First-principles data

Crystal & Space group & Case & Method & Remark & Result \\
\hline
In4SbAs3 & P-43m & - & PBE+D3 & - & compression modulus 48 GPa \\
Bi6Se2Te7 & C2/m & - & r²SCAN+D3(BJ) & - & hole effective mass (harmonic mean over directions) 0.204 m₀ \\
Te8Se & C2 & - & PBEsol & doubtful & isotropic shear modulus μ (Hill approximation) 22.77 GPa; polycrystalline Young's modulus (Hill) 56.22 GPa; ν (Hill average) 0.234; longitudinal sound velocity v_l (polycrystalline) 3.170 km s⁻¹; polycrystalline shear wave velocity 1.867 km s⁻¹; θ_D from the mean sound velocity 196.0 K \\
NbSSe & - & 2D sheet, uniaxial strain of +1.5% in the sheet plane, transverse to the shortest primitive vector, no Poisson relaxation & PBE & doubtful & WF 5.65 eV \\
In4Ga4SSe7 & P3m1 & - & r²SCAN+D3(BJ) & - & cell volume per atom 26.6 Å³ per atom \\
ScGaO3 & P6_3/mmc & biaxially strained by +2% in the (0001) plane & PBEsol & - & hole effective mass (harmonic mean over directions) 1.022 m₀; E_strained − E_unstrained 7.609 meV atom⁻¹; average in-plane stress (tensile positive) 5.466 GPa \\
Ta3W2Cr3N4 & P4mm & biaxially strained by -1.2% in the (001) plane & PET-OMAD-S (machine-learned potential) & - & E_strained − E_unstrained 7.453 meV atom⁻¹; average in-plane stress (tensile positive) -9.054 GPa \\
MoCrTe6 & Fm-3m & - & PBE & - & crystal density 5.079 g/cm3; mean NN distance 2.630 Å; cell parameter a 10.61 Å; avg. NN distance at the Te site (2 neighbors) 2.653 Å \\